DFT results

| compound | symmetry | functional | remark | highest optical phonon frequency at Γ [cm⁻¹] |
|---|---|---|---|---|
| CaCuGa$_2$Pd | #119 | DFT-PBEsol | without LO-TO splitting | 230 |